First-principles data

When the (001) MgPd₂ surface (Pnma) (thickness t = 12.2 Å) is calculated with HSE06 (remark: doubtful: it includes the strain energy of another functional's geometry), the E_surf is 1.44 J/m².

When carbon replacing nitrogen (next to 1 Ga, 2 Sn and 1 Zn) in Zn₃Ga₂Sn₃N₈ (P-4) (6.25% C-doped) is calculated with HSE06, the computed widest gap in the density of states around E_F is 1.101 eV and the computed ε(lowest unoccupied) − ε(highest occupied) is 0.000 eV.

We ran r²SCAN on bismuth replacing antimony (9-fold site) in Pd₂Sb (Cc) (on 1 of 12 sublattice sites) and found that its energy of substitution is 0.76 eV.

We ran optPBE-vdW on Pt substituting for Ru in BaRu4Sb12 (Im-3) (1 in 8) and found that its DOS within ~0.4 eV of E_F is 0.444 states/eV per atom.

We ran evGW0@r2SCAN on Ba2HgPSb (P-1) and found that its computed widest gap in the density of states around E_F is 0.748 eV and its computed ε(lowest unoccupied) − ε(highest occupied) is 0.748 eV.

When the (110) surface of Pt4Pd5Zn4 (I4/m) (20.5 Å film) is calculated with r²SCAN, the mean nearest-neighbour distance is 2.592 Å, the slab thickness between the outermost nuclei is 19.60 Å and the shortest interatomic distance is 2.492 Å.

We ran MACE-MPA-0 (machine-learned potential) on C substituting for O (site 3 of 3) in SrTa4O11 (P6322) (1 in 22) and found that its energy of substitution is 7.84 eV.

We ran GGA-PBEsol on HfZrTiN3 (P-6m2) and found that its DOS within ~0.4 eV of E_F is 0.280 states/eV per atom.